First-principles data

| formula | system | method | remark | result |
|---|---|---|---|---|
| interstitial H near the Al2O3/Al0.25Ga0.75N(0001) interface | 5.0 Å into amorphous Al2O3 from interface 1, Ga face (0001) of Al0.25Ga0.75N against Al2O3, bonded to 1 O at charge +1 and to 2 Al at charge -1 | HISS | one site in one model; its depth differs with its charge; the same calculation in HSE06 missed its lab check | transition level above valence band of Al0.25Ga0.75N (+1/-1) 3.59 eV |
| 2Ga+1Al-backed N dangling-bond trap near Si3N4 on polar-face Al0.25Ga0.75N | at a depth of 1.1 Å in Al0.25Ga0.75N, measured from interface 2 between its N face (000-1) and Si3N4 | DFT-HSE06 | one site in one model; this method failed its lab check on Si and SiC | transition level above valence band of Al0.25Ga0.75N (0/-1) 1.52 eV; transition level below conduction band of Al0.25Ga0.75N (0/-1) 2.20 eV; transition level above valence band of amorphous Si3N4 (0/-1) 1.04 eV; transition level below conduction band of amorphous Si3N4 (0/-1) 3.40 eV |